Calculated properties

We ran DFT-r2SCAN on Mo3Cu (space group P2/m) and found that its mean distance between the copper site and the 14 closest atoms is 2.852 Å.